First-principles data

| formula | space group | system | method | remark | result |
|---|---|---|---|---|---|
| Zn4MgSSe4 | I-4m2 | +1% uniaxial strain along [001] | SevenNet-l3i5 (machine-learned potential) | - | V/N 23.6 A^3/atom |
| ZnCuAgSiTe4 | I-4 | - | GGA-PBEsol | - | second-order elastic constant C44 29.32 GPa; ν_H 0.328; polycrystalline P-wave velocity 3.756 km s⁻¹; transverse acoustic velocity v_T in polycrystalline form 1.901 km s⁻¹; Θ_D (elastic) 210.3 K |
| Ga2MnBaGe | P4/mmm | - | MACE-MPA-0 (machine-learned potential) | - | second-order elastic constant C44 13.91 GPa; ν_H 0.271; polycrystalline P-wave velocity 3.986 km s⁻¹; transverse acoustic velocity v_T in polycrystalline form 2.233 km s⁻¹; Θ_D (elastic) 262.6 K |
| SnIn3Au2 | R3m | - | PET-OMAD-S (machine-learned potential) | - | V/N 23.6 A^3/atom |
| ZrSc2MgN4 | I-42m | - | PBE0 | - | calculated bandgap energy 4.28 eV |
| BFCl2 | Cmcm | - | HSE06+D3 | without LO-TO splitting | maximum zone-center phonon frequency (no LO-TO splitting) 1282 cm^-1 |
| Sn2AlCuO6 | R3 | - | r²SCAN | - | V/N 10.9 A^3/atom |
| ZrAgSe2 | P-3m1 | - | GGA-PBEsol | - | second-order elastic constant C13 71.25 GPa; second-order elastic constant C33 126.9 GPa; second-order elastic constant C44 24.50 GPa; unscreened plasma energy averaged over polarisation directions 3.914 eV; in-plane Drude plasma frequency 4.601 eV; Drude plasma energy ħω_p along the c axis 1.903 eV |
| Bi2Se2Te | Immm | - | GGA-PBEsol | - | lowest Γ-point phonon frequency excluding acoustic modes (imaginary reported as negative) -27.21 cm^-1 |
| RhRb3F6 | R-3 | - | GGA-PBEsol | - | theoretical density 4.234 g/cm³; mean nearest-neighbor separation 2.218 Å; lattice constant a 6.551 Å; c-axis lattice parameter 14.98 Å; mean separation ⟨d⟩ between rubidium and its 6 closest neighbors 2.803 Å |
| MgSr4Te5 | I4/mmm | - | r²SCAN | - | calculated bandgap energy 1.97 eV |
| Heusler SnPd2Hf | Fm-3m | - | r²SCAN+D3(BJ)+SOC | - | V/N 17.4 A^3/atom |
| ZnIrBa2O6 | Fm-3m | - | MACE-MPA-0 (machine-learned potential) | not the ground state | lowest Γ-point phonon frequency excluding acoustic modes (imaginary reported as negative) 81.02 cm^-1 |
| Ni2CuAl | P4/mmm | - | EAM (force field) | doubtful: it relaxed to a cell whose proportions differ from the given one's by over 8% | second-order elastic constant C44 48.58 GPa; ν_H 0.289; polycrystalline P-wave velocity 3.934 km s⁻¹; transverse acoustic velocity v_T in polycrystalline form 2.144 km s⁻¹; Θ_D (elastic) 307.1 K |
| V4Pt | R-3m | - | HSE | - | electronic density of states near the Fermi level (within about 0.2 eV) 0.569 states/eV per atom |
| C40 TaGe2 | P6422 | - | PET-MAD-S 1.6 (machine-learned potential) | without LO-TO splitting | maximum zone-center phonon frequency (no LO-TO splitting) 240 cm^-1 |